A Ga atom (bonded to 4 O; 2.75 Å from the defect) at interstitial H (charge -1; as H on metal; nearest metals In at 1.9 Å, In at 2.0 Å, Ga at 2.8 Å, Ga at 3.2 Å and In at 3.4 Å) in amorphous InGaO_x (In/Ga = 3/1) was studied in HSE06 on r2SCAN geometries (remark: such values missed their lab check; a learned potential made the glass; usually not the lowest form at this charge), where its C_Q(⁷¹Ga) equals 14.7 MHz.

a single Mo adatom on W(110) with Au in a quarter of its top layer was studied in transition-state theory on PBEsol with r2SCAN+rVV10's prefactor (remark: not checked against measurements; the added element's arrangement is assumed; the prefactor is assumed, and may be tenfold off), where its per-path rate constant for adatom exchange with a surface atom at 25 °C equals 0.00013 s⁻¹, its per-path rate constant for adatom exchange with a surface atom at 100 °C equals 0.29 s⁻¹, its per-path rate constant for adatom exchange with a surface atom at 250 °C equals 1900 s⁻¹ and its per-path rate constant for adatom exchange with a surface atom at 400 °C equals 240000 s⁻¹.

Within LAK on r2SCAN geometries, a Zn atom (bonded to 4 O; 2.70 Å from the defect) at an O vacancy holding one H (charge +1; as H on metal; the missing O was bonded to 1 Ga and 3 Zn; nearest metals Ga at 1.7 Å, Zn at 2.1 Å, Zn at 2.4 Å, Zn at 2.8 Å and Zn at 3.3 Å) in amorphous indium gallium zinc oxide with an atomic ratio of In:Ga:Zn = 1:3:6 (remark: such values missed their lab check; a learned potential made the glass) is found to have a C_Q(⁶⁷Zn) of 18.8 MHz.

Within r2SCAN + T-matrix and Boltzmann transport, a substitutional zirconium impurity at the zinc site in ZnInGaO4 (space group R3m, no. 160) (ordered approximant, net defect charge +2 e, 1×10²⁶ defects/m³, e-ph scattering omitted) (remark: this method missed its lab check on dopants that give free carriers; the real, disordered material conducts heat much less well) is found to have a mean phonon-defect scattering rate at 0.5 THz (mass perturbation only) of 0.00082 ns⁻¹, a mean phonon-defect scattering rate at 1 THz (mass perturbation only) of 0.015 ns⁻¹, a mean phonon-defect scattering rate at 1.5 THz (mass perturbation only) of 0.092 ns⁻¹, a mean phonon-defect scattering rate at 2 THz (mass perturbation only) of 0.47 ns⁻¹, a mean phonon-defect scattering rate at 3 THz (mass perturbation only) of 7.2 ns⁻¹ and a mean phonon-defect scattering rate at 4 THz (mass perturbation only) of 16 ns⁻¹.

The reaction Si-N + NH3 → Si-NH2 + H-N of one molecule with one Si-N bond in amorphous Si2N2O network (post-reaction configuration for one typical 1.72 Å bond, original first shell of the attacked Si: 4 N, of the leaving N: 3 Si at 118° and 128° to the bond) was studied in r2SCAN+rVV10 (remark: a learned potential made the glass; other bonds change too; the attacked bond doesn't fully break), where its d(Si–N) between the attacked and leaving atoms equals 1.96 angstrom, its distance between the attacked Si and the N of the molecule equals 1.80 angstrom, its N–H distance (N from the molecule, H the transferred atom) equals 3.24 angstrom and its d(N_leaving–H_transferred) equals 1.03 angstrom.

Within unimolecular rate theory on ωB97M(2)//PBE0-D3(BJ), gaseous MoO3 (10 Pa in 100 Pa N2) (remark: the same calculation in ωB97M-V missed its lab check on main-group rates) is found to have a log k upper limit (base 10, k in s⁻¹) for total one-step unimolecular decomposition at 100 °C of -67.7, a log k upper limit (base 10, k in s⁻¹) for total one-step unimolecular decomposition at 200 °C of -50.6, a log k upper limit (base 10, k in s⁻¹) for total one-step unimolecular decomposition at 300 °C of -39.5 and a log k upper limit (base 10, k in s⁻¹) for total one-step unimolecular decomposition at 400 °C of -31.8.

Within PBE0-D3(BJ)//ωB97X-D3(BJ), gaseous Mg(iPr-amd)2 (name: bis(N,N'-diisopropylacetamidinato)magnesium) (remark: not checked against measurements) is found to have a vertical IP of 6.63 eV and an IP_ad of 6.62 eV.

The reaction AlMe3 → AlMe2* + Me* (AlMe3 = trimethylaluminium) at a full inhibitor layer of aniline (bound by aniline + OH* → C6H6N* + H2O; 4.5 per nm²) on amorphous Al2O3 with 7.2 OH per nm² (1.11 nm² cell) was studied in r2SCAN+rVV10 (remark: not checked against measurements; from a constrained structure, not a true saddle; one patch of a glass that a learned potential made; the slab has a lower form), where its transition-state energy referenced to the reactants at infinite separation equals 1.47 eV, its Ea from the adsorbed state equals 1.97 eV and its ΔETS, inhibited minus uninhibited surface, each at its best site equals 2.77 eV.

gaseous HfH2 was studied in ωB97M-V//PBE0-D3(BJ) (remark: spin-contaminated), where its electronic ground-state spin multiplicity equals 1.

the aqueous cleavage of the Si-O bond of Si(OH)2(O⁻)-OSiH3 (a cluster model of SiO2 in an alkali) by F⁻ (extra explicit waters: 3, etchant: 1 M, mechanism: associative) was studied in DLPNO-CCSD(T)/CBS//B3LYP-D4 plus ωB97M-V/SMD solvation (remark: this method missed its lab check; continuum solvation is poor at so high a charge), where its effective activation Gibbs energy at 25 °C (maximum rise above the lowest preceding minimum, reactants included) equals 65.2 kJ mol⁻¹ and its log10 of the Eyring rate constant per bond (s⁻¹) at 25 °C and 1 M etchant equals 1.4.

Within r2SCAN+rVV10, the reaction C6H17N2Si* + H2O → SiMe2(NMe2)2 + OH* at a full inhibitor layer of bis(dimethylamino)dimethylsilane (bound by SiMe2(NMe2)2 → SiC6H17N2* + ½ H2; 2.0 per nm²) on clean molybdenum (110) surface (cell footprint 1.54 nm²) is found to have a dTS(H–C) of the bond formed in the reaction of 1.45 angstrom, a dTS(O–H) of the bond cleaved in the reaction of 1.19 angstrom, a shorter of the two scissile carbon–molybdenum bond distances at the transition state of 2.55 angstrom, a carbon–molybdenum distance in the transition state for the longer of the two such bonds broken in the reaction of 2.82 angstrom, a shorter of the two scissile nitrogen–molybdenum bond distances at the transition state of 2.38 angstrom and a nitrogen–molybdenum distance in the transition state for the longer of the two such bonds broken in the reaction of 2.51 angstrom.

Within a collision-limit estimate on ωB97M-V//PBE0-D3(BJ), the gas-phase reaction B(NH2)2(NMe2) → B(NH2)2 + NMe2 (remark: not checked against measurements) is found to have a log10 of the upper limit to the high-pressure-limit rate constant (s⁻¹) at 200 °C of -32.7, a log10 of the upper limit to the high-pressure-limit rate constant (s⁻¹) at 300 °C of -23.6 and a log10 of the upper limit to the high-pressure-limit rate constant (s⁻¹) at 400 °C of -17.3.

In2O3 (Ia-3) with Ti on 3.12% of the In sites (9.5×10²⁰ cm⁻³) (periodic array of neutral dopants, site beside 6 O, at the undoped r2SCAN lattice, site symmetry 2, no spin-orbit coupling) was studied in TASK on r2SCAN geometries (remark: not checked against measurements; another form is close in energy, and other methods may prefer it), where its Fermi energy referenced to the CBM (RBA, dopant-free host, same electron density) equals 1.110 eV and its rigid-band density of states at the Fermi level of the undoped host at the same electron concentration equals 1.6e+21 per eV per cm³.

Within PBEsol on r2SCAN geometries, Al on N's site (in the electrode's outer plane; nearest its centre are Al at 0.0 Å, O at 1.8 Å and N at 2.0 Å) in a stack of TiN(001)/m-HfO2(010)/TiN(001) stack with 7.5 extra O atoms per nm² (remark: atoms' shifts narrowly missed their lab check; one small model of the interface; includes a wider rearrangement of the stack; atoms move off their sites) is found to have a defect-induced initial-state Ti 2p CLS of a single atom at 3.3 Å from the centre of the defect of -0.08 eV, a defect-induced initial-state Hf 4f CLS of a single atom at 3.4 Å from the centre of the defect of 0.62 eV and a defect-induced initial-state Ti 2p CLS of a single atom at 3.4 Å from the centre of the defect of 0.10 eV.

Within HSE06 ΔSCF on r2SCAN+rVV10 geometries, a Sn atom (in Cl2Sn; bonded to 2 Cl, and to Si of the surface) of reacted SnCl4 (split into Cl2Sn (on Si) and 2 × Cl (on Si)) on bare Si(100), with buckled dimers (p(2×2)) (coverage 0.85 per nm²) (remark: its lab check passed, but had no case like this; its calibration, in a metal, may not carry over; other products may be lower; less sure, as electrons probably drifted into a level that the hole pulls down) is found to have a Sn 3d5/2 core ionization energy (relative to the vacuum level of the surface with no adsorbate, calibrated using one experimental peak) of 491.98 eV.

COH(a) → CO(a) + H(a) on the Al-terminated (110) face of Al3Ta was studied in RPBE//rev-vdW-DF2 (remark: not checked against measurements), where its reaction energy with each species adsorbed separately equals -0.62 eV.

The reaction O-H* + WF6 → O-WF5* + HF at a full inhibitor layer of acetic acid (bound by AcOH + OH* → C2H3O2* + H2O; 3.4 per nm²), less one molecule per cell, on amorphous SiO2 with 4.1 OH per nm² (1.45 nm² cell, gas at 10 Pa) was studied in transition-state theory on HSE06-D3(BJ)//r2SCAN+rVV10 (remark: not checked against measurements; one patch of a glass that a learned potential made; the slab has a lower form; with estimated vibrations), where its Arrhenius activation energy Ea with the adsorbed state as initial state, T = 400 °C equals 0.87 eV, its log10(k/s⁻¹) from the adsorbed state at 400 °C equals 5.4, its log10 of the rate constant of the reverse reaction in s⁻¹ at 400 °C equals 5.1 and its log10 of the reactive sticking probability at 400 °C equals -8.0.

Within ωB97M-V/SMD//B3LYP-D4 with no outer waters, [Hf(C3H2O4)(H2O)6]²⁺ dissolved in water (square antiprismatic, singlet, ligand bound by 2 carboxyl O; ligand, in any protonation state: malonate) is found to have a lowest hafnium–carboxyl oxygen Wiberg bond order of 0.60, a greatest Wiberg BO of any Hf–O(carboxy) bond of 0.62, a lowest Hf–H2O bond order (Wiberg) of 0.34 and a maximum Hf–OH₂ Wiberg bond index of 0.41.

Within detailed balance with unit sticking on RPBE//rev-vdW-DF2, Al(N(CH3)2)2Cl adsorbed on Al-terminated γ-TiAl(110) (remark: the same calculation in rev-vdW-DF2 missed its lab check on binding energies) is found to have a log10 of the desorption rate constant in s⁻¹ at 200 °C of 5.8, a log10 of the desorption rate constant in s⁻¹ at 300 °C of 8.2 and a log10 of the desorption rate constant in s⁻¹ at 400 °C of 9.9.

Within rev-vdW-DF2, O adatom overlayer on N/Ti-terminated TiN(100) (1.07 nm² of surface per periodic cell) (remark: may be far too high, as forms that rebuild the surface were set aside) is found to have an eΦ at an adsorbate coverage of 7.5 per nm² of 8.42 eV and a q_Bader per adsorbate (average, 7.5 nm⁻²) of -0.75 e.

Ru growth on Ru(0001) by thermal ALD with Ru(acac)2(CO)2 as the precursor and NH3 followed by H2 as co-reactants (doses: 10 Pa for 2 s then 100 Pa for 10 s then 100 Pa for 10 s, with 5 s purges, acac: acetylacetonate) was studied in a mean-field microkinetic model on optB88-vdW//rev-vdW-DF2 (worse than guessing on published processes) (remark: this model missed its lab check; the model has no sink for the precursor's carbon, so any that stays limits growth; self-limited growth, with solid C favoured), where its net Ru GPC at 200 °C equals 0.41 atoms/nm² and its net Ru GPC at 300 °C equals 1.0 atoms/nm².

the SiO⁻ + Cl dissociation channel of electron attachment to an isolated SiOCl molecule was studied in r2SCAN-D4//ωB97X-D3(BJ) (remark: not checked against measurements), where its Eth (thermochemical, 0 K) equals 1.93 eV.

Interstitial aluminum in alpha-GeTe (space group R3m, no. 160) was studied in DD-RSH-CAM (remark: a charge may not be stable; a lower state may be missing; spin-orbit coupling matters here, and is left out; this method missed its lab check), where its E(+3/+1) - E_VBM equals 0.08 eV and its E_CBM - E(+3/+1) equals 0.47 eV.

Within DFT (r2SCAN), interstitial C in alpha-Si3N4 (space group P31c) (remark: the spin is unsure; a lower state may be missing) is found to have a N_unpaired (q = +4) of 0.0, a N_unpaired (q = +2) of 0.0, a N_unpaired (q = +1) of 1, a N_unpaired (q = 0) of 0.0, a N_unpaired (q = -2) of 0.0 and a C local moment for q = +1 (PAW sphere) of 0.02 Bohr magnetons.